DFT results

At the PET-MAD-S 1.6 (machine-learned potential) level, a Bi_{Sb} (q = 0) center in a sheet of Bi4Sb2Te9 (supercell size: 30 atoms, reference: pure elements) shows an energy of formation of -0.3 eV.
According to PET-OMAD-S (machine-learned potential), a V_{Ge} (q = 0) center in WGeSi in I4mm (supercell size: 27 atoms, reference: pure elements) has an energy of formation of 1.8 eV.
At the r2SCAN level, a V_{O} (q = 0) center (site 2 of 2) in ordered ScGa0.5Al0.5O3 in R3 (supercell size: 40 atoms, reference: pure elements) shows an energy of formation of 5.9 eV.
At the PBE level, a V_{O} (q = 0) center (site 2 of 3) in theta-Al2O3 (supercell of 30 atoms, under aluminum-rich conditions) shows an energy of formation of 1.1 eV.